First-principles data

Bi2 Ni1 Zr4 (I4/mcm) by r²SCAN -> formation enthalpy -0.43 eV atom⁻¹
Ca4 Pt1 Sn3 (Pmm2) by r²SCAN -> formation enthalpy -0.77 eV atom⁻¹
In1 Ir2 Mg1 (Fm-3m) by r²SCAN -> formation enthalpy -0.33 eV atom⁻¹
SrCaZr2O6 (Cmmm) by r²SCAN -> formation enthalpy -3.54 eV atom⁻¹
Zr5Rh (P4/mmm) by r²SCAN -> formation enthalpy -0.26 eV atom⁻¹
Co2 Ni1 Rh1 (I-4m2) by r²SCAN -> formation enthalpy -0.01 eV atom⁻¹
Ba3 Ca1 (Immm) by r²SCAN -> formation enthalpy 0.00 eV atom⁻¹
Fe6 Pd12 Rh1 (R-3) by r²SCAN -> formation enthalpy -0.10 eV atom⁻¹
Cl6 K2 Li1 Pu1 (P2_1/c) by r2SCAN+U -> formation enthalpy -2.30 eV atom⁻¹
PaBrCl4 (Pnnm) by r2SCAN+rVV10 -> formation enthalpy -1.96 eV atom⁻¹
Ag4 Ca3 Mg4 (Immm) by r²SCAN -> formation enthalpy -0.23 eV atom⁻¹
C10H8ClN3O4 (P2_1) by r2SCAN+rVV10 -> formation enthalpy -0.23 eV atom⁻¹
VNi9Al2 (P4/mmm) by r²SCAN -> formation enthalpy -0.38 eV atom⁻¹
Al1 Cr2 Si3 (P4mm) by r²SCAN -> formation enthalpy -0.21 eV atom⁻¹
Al1 Ba2 S5 Sb1 (Pnma) by r2SCAN+rVV10 -> formation enthalpy -1.66 eV atom⁻¹
cubic K2SiH6 (Fm-3m) by r²SCAN -> formation enthalpy -0.25 eV atom⁻¹
Cu1 Ga2 Ni1 Pd4 (P4/mmm) by r²SCAN -> formation enthalpy -0.44 eV atom⁻¹
MgSO3 (P21/c) by r²SCAN -> formation enthalpy -2.00 eV atom⁻¹ [experimental value: MgSO3 (phase not stated): formation enthalpy -2.09 eV/atom (298 K)]
As1 Ca1 Cl1 Yb1 (R3m) by r2SCAN+rVV10 -> formation enthalpy -1.92 eV atom⁻¹
In1 Li1 Nb1 Rh1 (F-43m) by r²SCAN -> formation enthalpy -0.45 eV atom⁻¹
Ag1 Bi2 S5 Sb1 (Cmc2_1) by r2SCAN+rVV10 -> formation enthalpy -0.32 eV atom⁻¹
CsHo3Te5 (Pnma) by r2SCAN+rVV10 -> formation enthalpy -1.68 eV atom⁻¹
Al3 Cr1 Mn4 (P4/mmm) by r²SCAN -> formation enthalpy -0.21 eV atom⁻¹
Ag1 Ga4 Pd1 Y2 (Amm2) by r²SCAN -> formation enthalpy -0.69 eV atom⁻¹